DFT results

compound & space group & system & theory & compression modulus [GPa] \\
\hline
V$_{2}$CN & P4/mmm, tetragonal & - & r2SCAN & 292 \\
V$_{7}$O$_{3}$ & C2/m, monoclinic & non-spin-polarized & r2SCAN & 243 \\
HfVMo & Imma & - & PBE & 175 \\
AlCu$_{4}$Ti & F$\bar{4}$3m, cubic & - & r2SCAN & 150 \\
Lu$_{2}$Te$_{3}$ & Fddd, orthorhombic & - & r2SCAN & 36 \\
PbIr$_{4}$La & F$\bar{4}$3m, cubic & - & r2SCAN & 189 \\
Be$_{4}$BaO$_{5}$ & Cmcm, orthorhombic & - & r2SCAN & 141 \\
PbAgI$_{3}$ & R$\bar{3}$, rhombohedral & - & r2SCAN+rVV10 & 28 \\